[r²SCAN+D3(BJ)] α-quartz germania (10-11) in P3121, trigonal, 3.4 Å thick film: E_surf = 1.26 J/m²
[MACE-MPA-0 (machine-learned potential)] CuCoS2 in R-3m, (11-20) surface, 14.9 Å film: E_surf = 0.69 J/m²